compound, symmetry, functional, calculated bandgap energy [eV], lab value
zinc-blende GaN, F-43m, PBE+D3(BJ), 1.74, "band gap 3.3 eV (zincblende, 0 K, direct)"